crystal & case & method & remark & f_res,min from the phonon scattering phase shifts, sharp or broad resonance [THz] \\
\hline
4H-SiC & Na at the Si position (Na_Si), 4H structure, k site of the Si sublattice, defect charge -3 & PBEsol (partly with r²SCAN force constants) + T-matrix & not checked against measurements; the defect's scattering is probably a little low; a charged defect's resonance can depend on the cell's size; from a small supercell, whose images affect the defect strongly & 5.6 \\